{"formula": "Ra2MgSb2", "sg": "Ibam", "xc": "HSE06 hybrid DFT", "calculated widest gap near the Fermi level [eV]": 1.304, "calculated gap between filled and empty levels [eV]": 1.304}